Relaxed structures from a DFT study of interstitial W at the perfect screw dislocation in Si (Fd-3m)

They can include metastable forms and reference structures, such as a clean host or a free molecule. Learned potentials proposed many of the starting structures, and made any amorphous part.

The defect in the dipole's cell (Si576W, charge +1, net moment 1 μB), relaxed in r2SCAN:
577
Lattice="20.3435 -18.8596 1.9249 19.8426 18.8596 -1.9245 0 0 15.3992" pbc="T T T"
Si 28.891 9.81 -0.938
Si 13.283 8.965 -0.688
Si 26.655 9.075 -0.72
Si 13.278 6.609 -0.623
Si 15.503 9.768 -0.551
Si 24.411 13.011 -0.569
Si 17.761 5.875 -0.455
Si 24.438 5.927 -0.515
Si 19.972 9.038 -0.488
Si 22.192 9.845 -0.527
Si 15.505 12.126 -0.521
Si 22.188 12.203 -0.482
Si 19.979 6.682 -0.441
Si 17.723 12.929 -0.448
Si 22.243 2.766 -0.281
Si 17.788 3.521 -0.312
Si 17.706 15.285 -0.324
Si 19.917 16.1 -0.298
Si 19.858 18.451 -0.054
Si 15.734 0.363 -0.025
Si 39.077 0.38 -0.006
Si 13.57 -0.453 0.051
Si 5.6 0.442 0.077
Si 32.47 2.654 0.137
Si 34.657 3.523 0.207
Si 28.797 0.527 0.31
Si 24.646 -3.503 0.4
Si 13.504 -2.812 0.361
Si 5.489 2.786 0.354
Si 26.868 -2.694 0.544
Si 11.319 -3.701 0.644
Si 7.72 3.51 0.606
Si 11.306 -6.02 0.72
Si 7.711 5.885 0.702
Si 29.14 -6.671 0.84
Si 30.018 6.66 0.893
Si 30.024 9.024 0.942
Si 9.924 9.018 0.972
Si 9.056 -6.688 1.052
Si 9.925 6.653 1.051
Si 31.357 -5.909 1.184
Si 27.762 6.007 1.196
Si 12.16 9.761 1.193
Si 31.323 -3.531 1.277
Si 27.763 3.691 1.311
Si 14.408 5.844 1.349
Si 25.544 9.85 1.251
Si 25.545 12.214 1.305
Si 6.764 -2.661 1.38
Si 12.203 2.678 1.351
Si 16.63 6.644 1.444
Si 23.322 6.708 1.418
Si 16.625 9 1.392
Si 23.317 9.064 1.38
Si 18.845 9.804 1.435
Si 14.379 12.912 1.389
Si 4.546 -3.486 1.5
Si 33.568 -2.862 1.529
Si 14.423 3.486 1.496
Si 21.104 5.902 1.49
Si 18.839 12.16 1.473
Si 21.057 12.967 1.465
Si 10.287 -0.549 1.602
Si 18.915 2.734 1.645
Si 25.573 2.796 1.563
Si 21.126 3.546 1.627
Si 21.032 15.32 1.601
Si 33.545 -0.526 1.677
Si 35.79 0.309 1.835
Si 23.337 -0.381 1.925
Si 2.203 0.415 1.899
Si 12.405 0.354 1.885
Si 18.988 0.384 1.91
Si 25.503 0.435 1.852
Si 16.781 -0.432 1.958
Si 6.679 -0.337 2.026
Si 35.74 2.655 2.097
Si 19.154 -16.128 2.163
Si 21.37 -15.306 2.197
Si 21.279 -3.538 2.211
Si 16.831 -2.785 2.188
W 33.413 1.87 2.169
Si 21.347 -12.95 2.326
Si 19.091 -6.695 2.338
Si 21.309 -5.891 2.349
Si 14.619 -3.589 2.291
Si 23.49 -2.723 2.26
Si 4.365 3.576 2.279
Si 14.683 -12.995 2.45
Si 16.901 -12.201 2.358
Si 23.567 -12.147 2.405
Si 16.883 -9.847 2.419
Si 23.565 -9.789 2.439
Si 19.104 -9.05 2.377
Si 14.631 -5.944 2.42
Si 25.79 -6.625 2.516
Si 10.155 -2.772 2.512
Si 12.411 -9.089 2.623
Si 25.785 -8.982 2.578
Si 12.416 -6.74 2.631
Si 28.04 -3.49 2.591
Si 28.028 -5.86 2.706
Si 8.814 2.869 2.653
Si 31.212 3.435 2.684
Si 31.171 5.805 2.731
Si 28.791 0.558 2.827
Si 8.713 0.563 2.929
Si 28.889 9.834 2.912
Si 7.934 -5.866 3.04
Si 11.058 5.85 3.044
Si 32.506 -6.746 3.11
Si 28.941 2.852 3.137
Si 7.947 -3.497 3.155
Si 30.251 -2.763 3.234
Si 11.062 3.484 3.184
Si 13.283 6.635 3.232
Si 26.658 6.719 3.178
Si 13.276 8.997 3.167
Si 26.66 9.076 3.157
Si 24.436 5.932 3.343
Si 15.502 9.781 3.298
Si 22.191 9.837 3.318
Si 15.497 12.138 3.327
Si 24.41 12.999 3.267
Si 17.756 5.866 3.391
Si 19.976 6.675 3.403
Si 19.971 9.031 3.357
Si 22.189 12.194 3.363
Si 17.716 12.941 3.401
Si 34.719 -3.588 3.458
Si 36.93 -2.781 3.537
Si 3.397 -2.719 3.48
Si 15.564 2.697 3.477
Si 17.78 3.511 3.53
Si 24.449 3.578 3.477
Si 17.697 15.298 3.53
Si 22.241 2.766 3.575
Si 19.909 16.106 3.558
Si 26.76 -0.344 3.728
Si 3.246 -0.379 3.815
Si 36.89 -0.427 3.776
Si 15.606 0.355 3.832
Si 22.291 0.415 3.838
Si 39.096 0.38 3.828
Si 19.842 18.455 3.825
Si 13.381 -0.459 3.932
Si 20.101 -0.404 3.863
Si 5.41 0.438 3.895
Si 32.416 0.52 4.049
Si 22.499 -16.095 4.092
Si 17.951 -3.57 4.128
Si 20.162 -2.755 4.107
Si 18.07 -15.315 4.151
Si 24.633 -3.489 4.247
Si 13.49 -2.804 4.209
Si 30.364 -0.539 4.154
Si 5.474 2.796 4.205
Si 18 -12.961 4.278
Si 24.688 -12.93 4.332
Si 20.231 -12.177 4.263
Si 20.219 -9.82 4.307
Si 15.754 -6.727 4.333
Si 22.436 -6.658 4.3
Si 17.972 -5.925 4.257
Si 34.327 3.443 4.259
Si 13.535 -12.243 4.42
Si 15.756 -9.085 4.362
Si 22.443 -9.017 4.35
Si 24.659 -5.851 4.397
Si 26.852 -2.669 4.37
Si 26.911 -12.149 4.505
Si 13.537 -9.889 4.496
Si 26.91 -9.794 4.519
Si 11.258 -3.525 4.458
Si 7.659 3.686 4.492
Si 11.265 -5.899 4.556
Si 7.67 6.005 4.568
Si 29.145 -6.684 4.695
Si 32.133 2.764 4.692
Si 30.014 6.653 4.706
Si 29.139 -9.043 4.767
Si 9.928 9.025 4.823
Si 30.016 9.017 4.773
Si 9.05 -6.663 4.908
Si 9.922 6.667 4.896
Si 31.397 -6.02 5.021
Si 31.405 -3.7 5.1
Si 27.8 5.882 5.055
Si 12.158 9.775 5.069
Si 25.528 9.875 5.098
Si 6.776 -2.696 5.197
Si 12.216 2.648 5.228
Si 27.804 3.507 5.16
Si 14.409 5.831 5.195
Si 16.627 8.997 5.235
Si 23.311 9.067 5.231
Si 25.53 12.228 5.158
Si 14.38 12.915 5.247
Si 4.555 -3.504 5.335
Si 14.434 3.469 5.348
Si 21.094 5.905 5.339
Si 16.631 6.638 5.291
Si 23.311 6.71 5.268
Si 18.849 9.802 5.279
Si 18.845 12.16 5.313
Si 21.065 12.968 5.31
Si 33.586 -2.803 5.373
Si 8.695 0.533 5.449
Si 25.573 2.785 5.402
Si 21.047 15.325 5.442
Si 18.904 2.735 5.491
Si 21.114 3.551 5.473
Si 6.577 -0.371 5.727
Si 33.665 -0.449 5.728
Si 18.968 0.384 5.735
Si 25.682 0.441 5.674
Si 35.827 0.357 5.749
Si 16.778 -0.435 5.76
Si 23.458 -0.376 5.769
Si 2.204 0.415 5.8
Si 12.303 0.324 5.878
Si 19.178 -16.133 6.033
Si 21.387 -15.312 6.039
Si 16.824 -2.785 6.028
Si 35.648 2.691 6.036
Si 14.614 -3.594 6.135
Si 21.285 -3.534 6.066
Si 23.501 -2.719 6.119
Si 4.361 3.575 6.136
Si 21.355 -12.957 6.177
Si 16.852 -12.231 6.228
Si 19.089 -9.06 6.232
Si 19.087 -6.701 6.192
Si 21.308 -5.891 6.202
Si 14.621 -13.048 6.304
Si 23.574 -12.154 6.255
Si 16.862 -9.867 6.276
Si 23.565 -9.798 6.288
Si 14.63 -5.949 6.26
Si 12.404 -9.09 6.443
Si 25.792 -9.016 6.422
Si 12.407 -6.732 6.432
Si 25.783 -6.654 6.36
Si 28.002 -3.503 6.413
Si 8.826 2.755 6.358
Si 28.008 -5.87 6.548
Si 10.165 -2.882 6.505
Si 31.108 5.935 6.619
Si 30.345 -0.582 6.676
Si 30.988 3.599 6.655
Si 10.269 -0.577 6.781
Si 28.886 9.819 6.754
Si 7.916 -5.859 6.898
Si 30.248 -2.888 6.944
Si 11.042 5.845 6.886
Si 32.502 -6.729 7.006
Si 7.917 -3.494 7.034
Si 11.032 3.478 7.005
Si 26.646 6.728 6.975
Si 13.284 8.963 7.01
Si 26.652 9.077 6.977
Si 13.279 6.608 7.075
Si 15.505 9.766 7.144
Si 24.412 13.01 7.128
Si 28.831 2.775 7.159
Si 17.762 5.876 7.243
Si 24.433 5.927 7.182
Si 19.973 9.037 7.208
Si 22.193 9.844 7.17
Si 15.508 12.122 7.168
Si 22.19 12.202 7.216
Si 17.726 12.925 7.246
Si 34.707 -3.589 7.294
Si 3.42 -2.721 7.319
Si 15.58 2.705 7.337
Si 24.442 3.572 7.318
Si 19.98 6.681 7.256
Si 36.919 -2.786 7.398
Si 22.232 2.766 7.414
Si 17.789 3.522 7.386
Si 17.711 15.279 7.364
Si 19.92 16.1 7.397
Si 32.383 0.317 7.579
Si 22.284 0.413 7.644
Si 19.87 18.452 7.635
Si 13.571 -0.452 7.75
Si 3.384 -0.378 7.67
Si 20.078 -0.404 7.69
Si 26.655 -0.372 7.721
Si 36.88 -0.436 7.659
Si 15.735 0.364 7.674
Si 39.067 0.385 7.698
Si 5.605 0.442 7.774
Si 22.493 -16.092 7.955
Si 18.02 -15.34 7.962
Si 17.941 -3.565 7.974
Si 20.152 -2.755 7.953
Si 28.771 0.533 8.009
Si 5.494 2.786 8.05
Si 34.521 3.475 8.04
Si 18.007 -12.988 8.115
Si 20.227 -12.181 8.106
Si 22.434 -6.665 8.149
Si 17.964 -5.921 8.106
Si 24.639 -3.507 8.101
Si 13.504 -2.811 8.06
Si 24.691 -12.929 8.192
Si 20.219 -9.826 8.153
Si 15.747 -9.079 8.215
Si 22.441 -9.021 8.196
Si 15.744 -6.722 8.183
Si 24.657 -5.865 8.244
Si 26.858 -2.697 8.245
Si 32.309 2.641 8.248
Si 13.517 -12.226 8.285
Si 13.52 -9.861 8.348
Si 11.319 -3.701 8.343
Si 7.724 3.509 8.304
Si 26.906 -12.129 8.403
Si 26.907 -9.779 8.396
Si 11.305 -6.02 8.418
Si 7.712 5.884 8.401
Si 29.142 -6.673 8.54
Si 29.143 -9.036 8.618
Si 29.988 6.719 8.599
Si 30.009 9.067 8.649
Si 9.053 -6.682 8.747
Si 9.926 6.651 8.75
Si 9.925 9.014 8.671
Si 31.358 -5.908 8.885
Si 27.745 6.02 8.898
Si 12.161 9.755 8.891
Si 25.542 9.852 8.949
Si 31.351 -3.535 8.981
Si 27.695 3.702 9.013
Si 14.409 5.844 9.048
Si 25.544 12.216 9.005
Si 6.765 -2.662 9.077
Si 12.204 2.678 9.051
Si 16.631 6.644 9.143
Si 23.32 6.709 9.118
Si 16.625 9 9.089
Si 23.315 9.066 9.08
Si 18.847 9.8 9.132
Si 14.385 12.894 9.081
Si 4.547 -3.487 9.198
Si 33.582 -2.808 9.223
Si 14.425 3.486 9.196
Si 21.101 5.903 9.19
Si 18.842 12.154 9.167
Si 21.058 12.964 9.163
Si 10.287 -0.549 9.302
Si 18.913 2.735 9.345
Si 25.53 2.795 9.266
Si 21.123 3.547 9.327
Si 21.033 15.318 9.297
Si 33.471 -0.464 9.511
Si 23.328 -0.384 9.628
Si 2.212 0.416 9.593
Si 12.406 0.354 9.584
Si 18.987 0.385 9.61
Si 25.49 0.434 9.556
Si 35.698 0.357 9.579
Si 16.781 -0.431 9.658
Si 6.68 -0.338 9.724
Si 19.148 -16.124 9.858
Si 21.363 -15.305 9.887
Si 21.274 -3.542 9.912
Si 16.832 -2.784 9.887
Si 35.657 2.702 9.914
Si 21.346 -12.951 10.024
Si 19.086 -6.701 10.037
Si 21.304 -5.895 10.049
Si 14.619 -3.587 9.991
Si 23.484 -2.726 9.96
Si 4.369 3.577 9.973
Si 16.879 -12.22 10.065
Si 23.565 -12.148 10.103
Si 16.873 -9.861 10.12
Si 23.564 -9.79 10.138
Si 19.095 -9.057 10.078
Si 14.631 -5.941 10.12
Si 14.656 -13.025 10.151
Si 25.787 -6.629 10.215
Si 10.155 -2.772 10.211
Si 12.409 -9.085 10.324
Si 25.784 -8.984 10.277
Si 12.416 -6.737 10.331
Si 28.034 -3.498 10.287
Si 31.147 3.485 10.271
Si 28.025 -5.866 10.403
Si 8.813 2.868 10.354
Si 31.151 5.854 10.414
Si 28.792 0.561 10.522
Si 8.713 0.562 10.63
Si 28.88 9.854 10.621
Si 7.933 -5.863 10.739
Si 11.058 5.849 10.744
Si 32.509 -6.755 10.805
Si 28.899 2.865 10.813
Si 7.947 -3.495 10.854
Si 30.244 -2.777 10.924
Si 11.061 3.483 10.884
Si 13.283 6.632 10.933
Si 26.65 6.728 10.883
Si 13.276 8.994 10.867
Si 26.655 9.084 10.86
Si 24.43 5.936 11.046
Si 15.503 9.774 10.999
Si 22.191 9.837 11.019
Si 15.499 12.13 11.024
Si 24.409 12.999 10.968
Si 34.729 -3.616 11.12
Si 17.756 5.868 11.092
Si 19.975 6.676 11.105
Si 19.97 9.032 11.058
Si 22.188 12.194 11.064
Si 17.72 12.927 11.098
Si 36.937 -2.802 11.225
Si 3.398 -2.719 11.179
Si 15.564 2.698 11.178
Si 17.781 3.512 11.233
Si 24.434 3.582 11.186
Si 17.703 15.28 11.216
Si 22.231 2.767 11.281
Si 19.91 16.101 11.255
Si 36.91 -0.448 11.422
Si 26.761 -0.343 11.426
Si 3.248 -0.379 11.512
Si 15.606 0.356 11.532
Si 22.288 0.416 11.542
Si 32.493 0.352 11.55
Si 39.108 0.38 11.509
Si 19.844 18.452 11.512
Si 13.381 -0.458 11.632
Si 20.099 -0.403 11.565
Si 5.411 0.437 11.595
Si 22.506 -16.093 11.778
Si 18.033 -15.344 11.819
Si 17.95 -3.57 11.828
Si 20.161 -2.755 11.808
Si 30.375 -0.555 11.832
Si 24.632 -3.489 11.946
Si 13.491 -2.802 11.909
Si 5.471 2.795 11.904
Si 34.523 3.49 11.9
Si 18.009 -12.988 11.966
Si 24.69 -12.93 12.029
Si 20.229 -12.179 11.959
Si 20.22 -9.822 12.004
Si 22.443 -9.017 12.048
Si 15.754 -6.725 12.031
Si 22.437 -6.658 11.999
Si 17.972 -5.924 11.956
Si 13.537 -12.239 12.126
Si 15.757 -9.082 12.061
Si 24.659 -5.851 12.096
Si 26.851 -2.668 12.065
Si 32.301 2.677 12.089
Si 26.912 -12.149 12.203
Si 13.538 -9.886 12.198
Si 26.91 -9.795 12.217
Si 11.259 -3.523 12.159
Si 7.657 3.686 12.193
Si 11.265 -5.896 12.257
Si 7.669 6.004 12.267
Si 29.146 -6.687 12.392
Si 30.012 6.669 12.401
Si 29.139 -9.045 12.465
Si 9.927 9.024 12.523
Si 30.016 9.03 12.473
Si 9.045 -6.648 12.613
Si 9.921 6.666 12.596
Si 31.399 -6.027 12.715
Si 31.412 -3.709 12.785
Si 27.801 5.89 12.754
Si 12.157 9.772 12.769
Si 25.526 9.877 12.803
Si 6.774 -2.696 12.899
Si 12.214 2.649 12.929
Si 27.805 3.514 12.861
Si 14.408 5.831 12.896
Si 16.627 8.997 12.939
Si 23.309 9.068 12.934
Si 25.529 12.23 12.861
Si 14.38 12.898 12.95
Si 4.553 -3.503 13.036
Si 33.613 -2.852 13.047
Si 14.433 3.469 13.05
Si 21.094 5.906 13.042
Si 16.631 6.638 12.994
Si 23.31 6.712 12.973
Si 18.848 9.802 12.983
Si 18.844 12.16 13.018
Si 21.064 12.969 13.012
Si 25.574 2.786 13.102
Si 21.043 15.325 13.144
Si 8.693 0.532 13.151
Si 18.904 2.736 13.195
Si 21.114 3.552 13.181
Si 33.73 -0.506 13.308
Si 6.575 -0.372 13.429
Si 35.873 0.342 13.39
Si 18.967 0.384 13.436
Si 25.688 0.441 13.373
Si 16.778 -0.434 13.461
Si 23.462 -0.374 13.469
Si 2.205 0.414 13.496
Si 12.302 0.324 13.578
Si 19.201 -16.128 13.685
Si 21.401 -15.311 13.725
Si 16.824 -2.785 13.728
Si 35.762 2.681 13.684
Si 14.614 -3.593 13.835
Si 21.288 -3.53 13.766
Si 23.505 -2.716 13.819
Si 4.358 3.575 13.837
Si 21.361 -12.955 13.87
Si 16.887 -12.209 13.914
Si 19.101 -9.049 13.93
Si 19.093 -6.693 13.891
Si 21.313 -5.886 13.901
Si 14.666 -13.014 14.01
Si 23.578 -12.151 13.952
Si 16.879 -9.852 13.971
Si 23.568 -9.795 13.986
Si 14.631 -5.947 13.96
Si 12.406 -9.086 14.143
Si 25.795 -9.013 14.12
Si 12.408 -6.729 14.132
Si 25.787 -6.65 14.058
Si 28.007 -3.497 14.106
Si 8.822 2.755 14.059
Si 31.028 3.544 14.067
Si 28.013 -5.866 14.245
Si 10.164 -2.881 14.205
Si 30.357 -0.572 14.349
Si 31.132 5.898 14.277
Si 10.268 -0.576 14.481
Si 7.915 -5.856 14.606
Si 30.26 -2.88 14.622
Si 11.041 5.846 14.586
Si 32.499 -6.733 14.703
Si 7.916 -3.492 14.738
Si 11.03 3.478 14.705
Si 26.652 6.726 14.68
Si 28.885 2.755 14.83
Si 34.715 -3.608 14.985
Si 3.417 -2.721 15.021
Si 15.579 2.705 15.037
Si 24.458 3.573 15.025
Si 36.928 -2.815 15.086
Si 32.467 0.293 15.12
Si 36.902 -0.47 15.295
Si 22.287 0.413 15.343
Si 3.377 -0.377 15.373
Si 20.08 -0.403 15.39
Si 26.673 -0.37 15.416
Si 18.097 -15.332 15.638
Si 22.489 -16.093 15.651
Si 17.942 -3.564 15.674
Si 20.154 -2.753 15.653
Si 18.026 -12.979 15.807
Si 20.241 -12.174 15.803
Si 22.439 -6.66 15.849
Si 17.966 -5.92 15.805
Si 24.69 -12.929 15.891
Si 20.227 -9.819 15.851
Si 15.753 -9.078 15.911
Si 22.448 -9.017 15.896
Si 15.746 -6.721 15.882
Si 24.662 -5.861 15.943
Si 13.533 -12.224 15.976
Si 13.524 -9.859 16.047
Si 26.905 -12.129 16.103
Si 26.907 -9.778 16.096
Si 29.143 -9.035 16.318
